r²SCAN gives Pb2Pd2Ca3 in No. 57 a magnetic moment per atom of 0.00 μ_B/atom.
HSE06 gives BN in No. 216 a calculated bandgap energy of 5.80 eV. In experiments on it, the band gap is 6.4 eV (zincblende, 300 K, indirect).
r²SCAN+rVV10 predicts that the (100) CdAsP surface in No. 33 has an ionization potential (semilocal DFT) of 4.78 eV and a semi-local DFT electron affinity (EA) of 3.27 eV.
GGA-PBEsol predicts that Cu4YCaSi4 in No. 123 has a shear elastic modulus of 70 GPa and a modulus of elasticity of 175 GPa.
r²SCAN gives the (10-11) C40 TaSi2 surface a work function φ of 4.66 eV. In experiments on TaSi2 (P6222), the work function is 4.71 eV (298 K).
HSE06 predicts that Ti2ZrPb3O9 in No. 25 has a magnetic moment per atom of 0.00 μ_B/atom.
r²SCAN predicts that the (01-15) surface of MnPd4Al3 in R-3m has a surface energy of 1.52 J/m².
r²SCAN predicts that NbCaO3 in No. 62 has a mass per unit volume of 4.92 g/cm^3, a ΔE vs. competing phases of 62 meV per atom, an energy of cohesion of 6.47 eV/atom and a density of states at the Fermi level of 0.33 per eV per atom.
LDA predicts that the (101) CdBe4Pt5 surface in No. 123 has a surface energy of 2.12 J/m².
r²SCANh gives OsTi7Zn8N16 in No. 1 a calculated bandgap energy of 1.49 eV.
r²SCAN predicts that MoTa4C4 in No. 87 has a mass per unit volume of 13.46 g/cm^3, a ΔE vs. competing phases of -10 meV per atom, an energy of cohesion of 8.13 eV/atom and a density of states at the Fermi level of 0.24 per eV per atom.
HSE06 predicts that Bi2BaO4 in No. 12 has a calculated smallest direct gap of 4.05 eV, a bandgap calculated with spin–orbit coupling (SOC) of 3.91 eV, a mass per unit volume of 6.49 g/cm^3 and a ΔE vs. competing phases of -35 meV per atom.
HSE06 gives InAsS4 in No. 82 a calculated smallest direct gap of 3.31 eV and a bandgap calculated with spin–orbit coupling (SOC) of 2.93 eV.
HSE06 gives monoclinic TiBa2O4 a calculated bandgap energy of 5.76 eV.
DD-r²SCANH with spin-orbit coupling predicts that perovskite LuLaO3 has a DD-r2SCANH minimum direct gap minus fundamental gap of 0.08 eV.
the study of a defect (r²SCAN, against HSE06's band edges) gives Ni_{i} in orthorhombic Ru2Si3 a defect formation energy E_f (E_F at midgap, most favorable chemical potentials) of 0.70 eV and a formation energy of the interstitial with the Fermi level at midgap, referenced to the pure element of 0.13 eV.